Calculated properties

Compound; Symmetry; Theory; Remark; Calculated band gap [eV]
CaAu8; I4/mmm; DFT-r2SCAN; -; 0.0
CaAgSbTe₃; P2₁/m; r2SCAN+rVV10; -; 0.9
SbTeAt; P3m1; r2SCAN+rVV10; -; 0.8
CsThS₂F; P2₁/m; r2SCAN+rVV10; -; 3.4
Y₂CSe; R3m; DFT-HSE06; -; 1.0
Y₄Se₃; R3̄m; DFT-HSE06; -; 0.0
RbNaInCl₃; P2₁/m; DFT-HSE06; -; 4.1
CsCuF₃; I4/mcm; DFT-r2SCAN; -; 1.9
Mg₂AuAlSe₄; I4̄2m; DFT-HSE06; -; 2.2
K₄FeO₄; P1̄; r2SCAN+U; -; 1.3
FeGeS; P2₁/c; DFT-r2SCAN; -; 0.5
monoclinic CeTaO₄; -; DFT-HSE06; -; 2.7
InCm2SbO7; Imma; DFT-HSE06; -; 3.3
CoRhSb₂; Pmma; DFT-r2SCAN; -; 0.0
titanite-type CaAlTaO₅; -; DFT-HSE06; -; 5.6
Mn₂CrGe; Fm3̄m; DFT-r2SCAN; -; 0.0
C8H14N2O9Sr; C2/c; DFT-HSE06; -; 6.0
KCaBiF6; P-6; DFT-HSE06; -; 7.0
PuS₂Cl₂; C2/m; DFT-HSE06; -; 1.4
Fr₂AmO₂F₄; C2/m; DFT-HSE06; -; 3.7
LaGdZr₂O₇; Imma; DFT-HSE06; -; 5.1
K₂V₃Br₈; C2/m; DFT-HSE06; -; 4.0
LiAgYCl5; C2/c; r2SCAN+rVV10; -; 3.9
C₁₂H₁₄O₂S; P2₁; DFT-HSE06; -; 3.5
YCu₃V₄O₁₂; C2/m; DFT-HSE06; -; 0.5
C₁₀H₁₀Na₂O₈S₂; P2₁/c; DFT-HSE06; -; 3.8
Rb₂GeOSe₂; P1̄; DFT-HSE06; -; 3.3
PrTeCl; P4/nmm; GW (G₀W₀@r2SCAN); 4f levels left out; 1.6
CaMnRuP₂; I4̄m2; DFT-r2SCAN; -; 0.0
AgV₂O₆; P1̄; DFT-HSE06; -; 1.6
Rb₅Ti₂F₁₂; P1; DFT-HSE06; -; 1.5
Bi2TiO5; Pnma; DFT-HSE06; -; 3.7